## MgC$_2$, (110) film, about 14 Å thick, with Si for the outermost C
WC results
calculated E$_g$: 1.5 eV